DFT results

Crystal  Space group  System  Functional  Remark  Result
m-ZrO<sub>2</sub> (001) slab in vacuum (P21/c, 6 cation layers)  -  2×1 lateral cell (54 Å²), no adsorbates, 1 substitutional Al at Zr sites and 1 H_i, dopants in cation layer 1 from the surface  one-shot HSE06 on r2SCAN+rVV10 orbitals and geometries  the same calculation in r2SCAN+rVV10 missed its lab check; includes a lasting rearrangement of the host  segregation energy E<sub>seg</sub> relative to the slab centre (negative = favourable) -1.678 eV per Al
Zn_Al near the a-Al<sub>2</sub>O<sub>3</sub>/a-InGa<sub>3</sub>Zn<sub>2</sub>O<sub>8</sub> interface  -  at a depth of 1.3 Å in amorphous Al<sub>2</sub>O<sub>3</sub> from interface 2, 4-fold coordinated by O  HSE06  one site in one model  net spin polarization N↑ − N↓ in charge state +1 0.00 Bohr magnetons; distance from the Zn atom to its nearest bonded neighbor, O, in the +1 charge state 1.852 Å; Q(Zn) from IAO analysis, charge state +1 1.53 e
hydroxylated m-HfO<sub>2</sub>(-111) with 2.3 terminal OH, 2.3 bridging OH and 2.3 H<sub>2</sub>O per nm²  -  surface Hf atom (bonded to 6 O and H; 2.0 Å below the adsorbate-free surface's top heavy atom) beside the adsorbed product of the step O-H* + SiH3(NiPr2) → O-SiH3* + HNiPr2, adsorbate coverage of 0.76 per nm²  HSE06 ΔSCF on r2SCAN+rVV10 geometries  its lab check passed, but had no case like this; its calibration, in a metal, may not carry over; the product may have lower forms; less sure for a transition metal in a compound  E<sub>B</sub>(Hf 4f7/2) (adsorbate-free surface E<sub>vac</sub> = 0, calibrated to one experimental line) 21.11 eV
tetragonal barium titanium oxide  P4mm  Pt<sub>i</sub> defect, using elemental reference phases for the atomic chemical potentials  r2SCAN with HSE06 band edges  the perfect host is probably unstable at 0 K; a lower state may be missing; not checked against measurements  formation energy with the Fermi level at midgap 3.44 eV; preferred defect charge q with the electron chemical potential at mid-gap 2 e
α-quartz germanium oxide  -  Mg<sub>Ge</sub> defect, μ<sub>tot</sub>(q = 0) = 0 μB, μ<sub>tot</sub>(q = -1) = 1 μB, q = 0 in a metastable atomic configuration  HISS  it has rearranged away from the named sites  configuration-coordinate difference ΔQ between the q = 0 and q = -1 equilibrium geometries 12.28 amu^½ Å; maximum ionic displacement between the 0 and -1 charge states 0.91 Å
monoclinic zirconium oxide  -  Cr<sub>Zr</sub> defect, charge -2, spin 2, about C1 symmetry, nucleus: O with 3 Zr at 2.07 to 2.16 Å, 2.78 Å from the atom with the most spin  PBEsol on HSE06 geometries  -  a<sub>iso</sub>(¹⁷O) -4.95 MHz; ¹⁷O anisotropic hfi parameter (A∥ − a)/2 -0.68 MHz; ¹⁷O NQCC -0.80 MHz; N↑ − N↓ in the atom's Voronoi cell 0.025 electrons
H/Cu(111) at a coverage of 1.5 atoms/nm²  -  recoil ejection of Cu from the surface, outward normal kick, Cu site with 9 Cu-Cu and 1 Cu-H bonds to the surface, 0.96 Å down from the uppermost atom, 0.66 nm² surface cell at 0 K  r2SCAN+rVV10 on r2SCAN geometries  the same calculation in r2SCAN missed its lab check on differences between elements' cohesive energies  ΔE for removal of neutral Cu to infinity (all atoms frozen) 5.09 eV
aqueous-phase scission of the aluminum–oxygen bond in Al(OH)<sub>2</sub>(H<sub>2</sub>O)-OAl(OH)<sub>2</sub>(H<sub>2</sub>O) (a molecular model for Al<sub>2</sub>O<sub>3</sub>) by H<sub>3</sub>PO<sub>4</sub>  -  3 extra explicit H2O, [etchant] = 1 M, incoming ligand coordinates to the metal first  ωB97M-V/SMD//B3LYP-D4  this method missed its lab check; includes the metal's uptake of water; the metal may hold too few waters; forms with a further bridge, which can be much lower, were left out  electronic energy of the pre-reaction complex with respect to the separated reactants -141.0 kJ/mol; ΔE<sub>elec</sub> of TS1 (Al-O formation) vs. separated reactants -126.1 kJ/mol; second-step (Al–O bond scission) transition-state electronic energy relative to the reactants at infinite separation -103.5 kJ/mol; E<sub>el</sub>(product complex) − E<sub>el</sub>(separated reactants) -150.1 kJ/mol
t-Hf<sub>0.5</sub>Zr<sub>0.5</sub>O<sub>2</sub> (space group P42/nmc) co-doped with 6.25% Al and 3.12% Ti on cation sites plus 1.56% compensating V_O per O site  -  zero stress, one Zr<sub>15</sub>Hf<sub>14</sub>Al<sub>2</sub>TiO<sub>63</sub> special quasirandom structure (SQS)  PBEsol  not checked against measurements; the tetragonal cell is distorted, and is tetragonal only on average  ⟨ε<sub>∞</sub>⟩ 5.24
the second intermediate in the aqueous cleavage of the Si-Si bond of SiF3-SiH3 (a cluster model of silicon) by HF2⁻ with NH4⁺  -  3 further explicit waters, etchant at 1 mol/L, its parts already together, associative path; at this point: adduct  ωB97M-V/SMD//B3LYP-D4  -  Si-Si Wiberg bond order (bond to the leaving group) 0.82; central Si atomic charge (IAO) 1.68 e; charge of the departing Si atom in the intrinsic atomic orbital basis 0.20 e
wurtzite GaN  P63mc  Be on Ga's site next to Ca on Ga's site, in its lowest form at each charge  DD-r2SCAN  not checked against measurements  lowest eigenvalue of the elastic dipole tensor in charge state 0 (positive for lattice expansion) -0.3 eV; median of the three elastic dipole tensor eigenvalues for the defect with charge 0 (positive when the crystal tends to expand) 4.2 eV; maximum eigenvalue of the elastic dipole tensor P<sub>ij</sub> for q = 0 (positive = expansive) 12.4 eV
indium gallium zinc oxide  P2/m  Rh<sub>Ga</sub> defect, Ga and Zn ordered in rows, charge 0, spin 1, about Cs symmetry, nucleus: O with 1 Ga at 1.87 Å, 2 Zn at 1.97 to 2.25 Å and 1 Rh at 2.05 Å, 2.05 Å from the atom with the most spin, mean of 2 alike  HSE06  -  integrated p spin density inside the atomic PAW sphere 0.104 electrons
a-In–Ga–Zn–O with cation ratio In:Ga:Zn = 1:4:1  -  Ga atom (bonded to 4 O; 3.91 Å from the defect) at interstitial H (charge -1; as H on metal; nearest metals Ga at 1.7 Å, Zn at 1.8 Å, Ga at 2.8 Å, Ga at 3.0 Å and Ga at 3.1 Å)  LAK on r2SCAN geometries  such values missed their lab check; a learned potential made the glass; usually not the lowest form at this charge; the sign means little, as η is near 1  ⁷¹Ga quadrupolar coupling constant C_Q -8.8 MHz
hafnium zirconate  Pc  W<sub>Hf</sub>-Y<sub>Hf</sub>, ordered alloy, lowest-energy configuration for each charge state  HSE06  the supercell may bias an open shell's anisotropy; its two charges lie on unlike sites or axes; not checked against measurements  ε(0/-1) − E<sub>VBM</sub> at ΔV/V = -1.5% (hydrostatic) 3.739 eV; ε(0/-1) − E<sub>VBM</sub> at ΔV/V = +1.5% (hydrostatic) 3.654 eV; CTL (0/-1) referenced to the valence band edge, -2% in-plane biaxial strain on (001) 3.780 eV; thermodynamic transition level ε(0/-1) relative to the valence band maximum, uniaxial stress along [100] giving -1% strain 3.676 eV; thermodynamic transition level ε(0/-1) relative to the valence band maximum, uniaxial stress along [100] giving +1% strain 3.705 eV
nickel monosilicide  Pnma  Ir<sub>Si</sub> defect  RPBE on r2SCAN geometries  not checked against measurements  heat of solution of iridium (references: bulk Ir and bulk Si) 1.94 eV
CuAl2  I4/mcm  free-standing 1.1 nm thick (100) film, 11 atomic layers, both faces Al-terminated and cut 1.09 Å above the next Al layer, with 3.5 Cl atoms/nm² adsorbed in an ordered layer on the top face, 300 K, current along [001], by projection on atomic spheres  r²SCAN  partly reconstructed from the ideal cut  fraction of the ballistic conductance carried by the adsorbed Cl atoms 1.4 %; G<sub>layer</sub>/G<sub>total</sub> (ballistic, layer 1 from the top, Al) 6.4 %; G<sub>layer</sub>/G<sub>total</sub> (ballistic, layer 2 from the top, Al) 6.5 %; G<sub>layer</sub>/G<sub>total</sub> (ballistic, layer 3 from the top, Cu) 15.3 %; G<sub>layer</sub>/G<sub>total</sub> (ballistic, layer 4 from the top, Al) 5.1 %; G<sub>layer</sub>/G<sub>total</sub> (ballistic, layer 5 from the top, Al) 6.0 %